Computed values

crystal & space group & method & computed band-gap energy [eV] \\
\hline
Mg$_3$Be$_2$O$_2$N$_2$ & #166 & HSE & 5.12 \\